Calculated properties

Compound; Space group; System; Theory; Remark; Result
amorphous SiO₂ with 4.1 nm⁻² Si-CH₃; -; one impact of a neutral 50 eV Ar atom, incident along the normal, on a line that passes 0.98 Å from H 1.2 Å above the top and 1.54 Å from H 1.4 Å above the top, slab at 0 K, at the moment of the greatest force on the projectile; PBEsol on r2SCAN geometries; "not checked against measurements; one trajectory, not a mean; a learned potential made the glass"; potential energy change ΔE_pot from the resting slab and far-off projectile 9.79 eV
(001) face of silicon (2×1 structure, rest of the surface covered with H); -; "band of the rock of GeH3 bonded to Si (mixed with the rock of GeH3 bonded to Ge; motion of the slab's own bonds; 2 modes per cell) at the reacting site after the step Ge2H6(g) → GeH3* + GeH3* (at the two atoms of one dimer (bare Si and bare Ge)), lateral cell size 2.4 nm²"; r2SCAN+rVV10; the product may have lower forms; "ν̃_harm of the band's lowest-wavenumber component 470 cm^-1; harmonic wavenumber of the highest mode in the band 474 cm^-1"
ferroelectric orthorhombic HfO₂; -; Hᵢ–N_O pair, charge +1, spin 1/2, on the O site with 3 Hf at a mean 2.10 Å, about C1 symmetry, nucleus: O with 3 Hf at 2.05 to 2.14 Å, 2.88 Å from the atom with the most spin; hybrid DFT (HSE06); "this charge is never the stable one; the electron may be partly the host's own"; "principal component of A(¹⁷O) with the smallest absolute value 0.50 MHz; ¹⁷O principal hyperfine coupling constant (middle by magnitude) 0.74 MHz; ¹⁷O HFC principal value Aii (greatest in magnitude) -11.9 MHz; core-polarisation term of the isotropic ¹⁷O HFCC 3.39 MHz"
oxidative addition reaction CoH(PF₃)₃ + H₂ → CoH₃(PF₃)₃ in the gas phase; -; -; transition-state theory with Eckart tunneling on r2SCAN-D4//ωB97X-D3(BJ); "the same calculation in ωB97M-V missed its lab check on rates; in ωB97M-V at 300 °C it's limited by collisions, so only an upper bound; overstated, as the saddle lies below the reactants; may be far slower at low pressure"; "log₁₀ of the rate coefficient in cm³ molecule⁻¹ s⁻¹ at 100 °C in the high-pressure limit -8.8; log₁₀ of the rate coefficient in cm³ molecule⁻¹ s⁻¹ at 200 °C in the high-pressure limit -8.8; log₁₀ of the rate coefficient in cm³ molecule⁻¹ s⁻¹ at 300 °C in the high-pressure limit -8.7; log₁₀ of the rate coefficient in cm³ molecule⁻¹ s⁻¹ at 400 °C in the high-pressure limit -8.7"
an O vacancy near the interface of SiO2 on Ge(001); -; 0.5 Å into the amorphous SiO2 from interface 1, total charge 0, reaction: Si-Ge + H2 → Si-H + H-Ge; HISS; "one path at one site in one model; an end point may not be fully relaxed; may include a change elsewhere in the stack; more than one step, with one saddle converged; the path dips below its start; the reactants have a lower arrangement; not checked against measurements"; forward activation energy 0.96 eV
the reaction Ir(cod)(Cp)* → Ir(cod)* + (Cp)* on Ir(211); -; cod: 1,5-cyclooctadiene; harmonic transition-state theory on r2SCAN+rVV10//rev-vdW-DF2; "the same calculation in rev-vdW-DF2 missed its lab check on barriers; an adsorbate's ring lies on the surface, and has nearly left its metal; the path may rise further; only an estimate, as no saddle converged"; "log10 of the forward rate constant in s⁻¹ at 200 °C -2.6; log10 of the forward rate constant in s⁻¹ at 300 °C 0.0; log10 of the forward rate constant in s⁻¹ at 400 °C 1.9"
one additional Y atom in an H-free amorphous SiOC network with 9% C; -; in charge state +1, EF = (E_VBM + E_CBM)/2, averaged over the most favourable site per cell; DD-PBE0 on r2SCAN geometries; "not checked against measurements; the glass is a bond-switching model"; E_sol vs. isolated Y atom -5.77 eV
zinc-blende GaP; F-43m; interstitial C, charge +1, 1 unpaired electron, no free-carrier scattering, 1e20 defects/cm³; r2SCAN + T-matrix and Boltzmann transport; "this method missed its lab check on dopants that give free carriers; the defect's scattering is probably a little low; leaves out scattering by the defect's spin or reorientation"; "phonon thermal conductivity degradation (T = 300 K) 65 %; defect-induced thermal resistivity at room temperature 18 m K/kW"
short-circuited TiN(001)/PbZr₀.₅Ti₀.₅O₃(001)/TiN(001) heterostructure with PbZr₀.₅Ti₀.₅O₃ in the tetragonal P4mm phase; -; 17 cation planes thick, ending in (Zr,Ti)O2, ordered alloy, rock-salt TiN strained to fit the film, abrupt single-domain model, planes counted from the interface that the polarization points away from; r2SCAN+rVV10; "not checked against measurements; the electrode is strained by up to 5.5%"; "out-of-plane component of the cation–anion relative polar displacement for cation layer 1 0.38 Å; out-of-plane component of the cation–anion relative polar displacement for cation layer 2 0.44 Å; out-of-plane component of the cation–anion relative polar displacement for cation layer 3 0.35 Å; out-of-plane component of the cation–anion relative polar displacement for cation layer 4 0.46 Å; out-of-plane component of the cation–anion relative polar displacement for cation layer 5 0.34 Å; out-of-plane component of the cation–anion relative polar displacement for cation layer 6 0.45 Å"
B-La codoped zincblende AlN with 8.33% and 8.33% of the cations replaced, respectively; -; σ = 0, single SQS configuration, Al₄₀B₄La₄N₄₈; HSE06 on r2SCAN+rVV10 geometries; not checked against measurements; ΔE vs. wurtzite (B4) 57.1 meV per formula unit
InAl₃As₄; No. 215; Pt_Al center, ordered alloy; DD-RSH-CAM; -; "nearest-neighbour Pt–As distance, charge state +1 2.43 Å; platinum displacement from the lattice site in the +1 charge state 0.07 Å; nearest-neighbour Pt–As distance, charge state 0 2.43 Å; platinum displacement from the lattice site in the 0 charge state 0.13 Å; nearest-neighbour Pt–As distance, charge state -1 2.44 Å; platinum displacement from the lattice site in the -1 charge state 0.01 Å"
MoCo₂B₄; No. 71; -; TASK; not checked against measurements; "ρ₀λ product along a (constant mean free path approximation) 13.8 ×10⁻¹⁶ Ω m²; ρλ along the b axis at constant λ 11.5 ×10⁻¹⁶ Ω m²; ρ₀λ product along c (constant mean free path approximation) 21.7 ×10⁻¹⁶ Ω m²; directionally averaged resistivity–mean free path product, constant-λ approximation 14.6 ×10⁻¹⁶ Ω m²"
Si vacancy on the Si termination of C11b-phase MoSi₂(112); -; top atoms rearranged into the most stable geometry found in the bulk-terminated surface cell; PBEsol + transition-state theory with r2SCAN vibrations; "the same calculation in r2SCAN missed its lab check on pure metals' adatoms; may depend on the cell's size; this form of the face wouldn't be stable in equilibrium; may not be converged with the cell's size"; "base-10 logarithm of the surface mass-transport coefficient δD in cm³ s⁻¹ in the [11-1] direction at 100 °C, stoichiometric material -35.3; base-10 logarithm of the surface mass-transport coefficient δD in cm³ s⁻¹ in the [11-1] direction at 300 °C, stoichiometric material -26.1; base-10 logarithm of the surface mass-transport coefficient δD in cm³ s⁻¹ in the [11-1] direction at 400 °C, stoichiometric material -23.5"
the aqueous cleavage of the Ga-As bond of GaCl2(H2O)-AsH2 (a cluster model of GaAs) by water; -; 3 further explicit waters, in pure water, hydrolysis; PBE0-D3(BJ)/SMD//B3LYP-D4; "this method missed its lab check; the metal has fewer neighbors than in many solids, so may react far more easily than its film; the metal may hold too few waters; ωB97M-V's barriers on metals are below measured ones"; log10(k_Eyring/s⁻¹) per bond at 25 °C in pure water 2.6
gaseous GaH3(NH3); -; name: amminetrihydridogallium; binary-encounter-Bethe (BEB) theory on G0W0 levels//ωB97X-D3(BJ); not checked against measurements; "⟨σ_ion v⟩ for Maxwellian electrons at kT_e = 2 eV 2.7e-16 m³/s; ⟨σ_ion v⟩ for Maxwellian electrons at kT_e = 3 eV 2.1e-15 m³/s; ⟨σ_ion v⟩ for Maxwellian electrons at kT_e = 5 eV 1.2e-14 m³/s; ⟨σ_ion v⟩ for Maxwellian electrons at kT_e = 10 eV 5.9e-14 m³/s"
AlN; -; Nᵢ–Y_Al pair, charge +1, spin 1, about C1 symmetry, nucleus: Al with 4 N at 1.81 to 1.86 Å, 1.81 Å from the atom with the most spin; DD-PBE0 on HSE06 geometries; -; "aluminum-27 nuclear quadrupole coupling eQV_zz/h 12.2 MHz; local spin population from Voronoi analysis 0.031 electrons"
AlH(CH₃)₂* → Al(CH₃)₂* + H* on NiAl(110) (Al/Ni-terminated) with 1.2 nm⁻² of preadsorbed 1,4-diisopropyl-1,4-diazabutadiene; -; 1.64 nm² cell, iPr-dad: 1,4-diisopropyl-1,4-diazabutadiene; optB88-vdW//rev-vdW-DF2; the same calculation in rev-vdW-DF2 missed its lab check on clean surfaces' barriers; "Ea from the adsorbed reactant 0.10 eV; reverse activation energy relative to the separately adsorbed products 0.17 eV; transition-state level on the energy profile, with the gas-phase reactant as zero -1.78 eV"
hydroxyl-covered wurtzite-type ZnO(0001) bearing 5.6 bridge-bonded OH groups per square nanometer; -; "surface Zn atom (bonded to 4 O; 1.3 Å below the adsorbate-free surface's top heavy atom; one of 2 alike) beside intact adsorbed NH3, coverage 0.92 × 10¹⁴ cm⁻²"; r2SCAN ΔSCF on r2SCAN+rVV10 geometries; "the slab has an unscreened polarization field; the slab's own field lowers the top's lines by roughly 0.2 eV against the substrate's; its calibration, in a metal, may not carry over; a bond of the surface opens"; Zn 2p3/2 core-level binding energy (CLBE, from the surface's pre-adsorption vacuum level, aligned to one measured peak) 1024.48 eV
Dy₂O₃; No. 206; Arᵢ center; hybrid DFT (HSE06); "the guest may have taken a host atom's site; this charge state isn't settled"; nearest-neighbour Ar–Dy distance, charge state +1 2.53 Å
an extra Br atom in amorphous Ta2N; -; mean over cells, no tunneling; r2SCAN + harmonic transition-state theory; "not checked against measurements; a cell of the glass isn't fully settled; the settled glass's own saddles weren't calculated, which makes the barrier unsure; a most stable site has a host atom moved to another place, and a lower one may have been missed; mostly host atoms move at a saddle, so the prefactor is poor; an unconverged hop may be higher; a site's energy may be too low, if the glass itself settled; for H in metallic glasses such barriers are mostly above the measured ones; a learned potential made the glass; may be off by several orders of magnitude"; "log10 diff. coeff. (m²/s) at 25 °C -79.8; log10 diff. coeff. (m²/s) at 100 °C -65.2; log10 diff. coeff. (m²/s) at 400 °C -39.3"
the reaction Co(tmeda)Cl2* → Co(tmeda)Cl* + Cl* on Co/Si-terminated CoSi(100) precovered with 5.1 CH3 per nm²; -; 1.56 nm² cell, tmeda: tetramethylethylenediamine; rev-vdW-DF2; "this method missed its lab check on clean surfaces' barriers; the barrier may be too high, as the path starts above the reactants' lowest state; the clean surface was searched harder than the layer; it binds differently on the clean surface"; coverage-induced shift of the transition-state energy from its clean-surface value, both relative to the gas phase 2.54 eV
AlCl adsorbed on Al/Cu-terminated η2-CuAl(001) (axes b < c < a); -; -; optB88-vdW//rev-vdW-DF2; the same calculation in rev-vdW-DF2 missed its lab check on binding energies; "harmonic-oscillator adsorption free energy at 10 Pa, 200 °C -0.71 eV; harmonic-oscillator adsorption free energy at 10 Pa, 300 °C -0.47 eV; harmonic-oscillator adsorption free energy at 10 Pa, 400 °C -0.23 eV"
non-crystalline In–Ga–Zn oxide with [In]:[Ga]:[Zn] = 1:3:2; -; "O atom (bonded to 2 Ga and 1 Zn; 2.86 Å from the defect) at an O vacancy (charge 0; the missing O was bonded to 2 Ga and 1 Zn; nearest metals Ga at 1.5 Å, Ga at 1.6 Å, Zn at 1.9 Å, Ga at 3.5 Å and Zn at 3.5 Å)"; DFT (r2SCAN); "not checked against measurements; a learned potential made the glass; with the core hole its sign may differ"; "initial-state O 1s core-level binding energy shift relative to the O average in the defect-free film 0.11 eV; initial-state ΔBE(O 1s) vs. the same atom without the defect -0.01 eV"
K at an Ru site in a-Ru₇₀Ta₃₀; -; site average; DFT (r2SCAN); "this method missed its lab check; a learned potential made the glass; some hops differ from the host atom's; only 1 site gave a value; sites were chosen for an easy hop of the host's atom"; Ea(vacancy hop) − Ea(Ru self-hop), from barrier difference minus vacancy binding -3.22 eV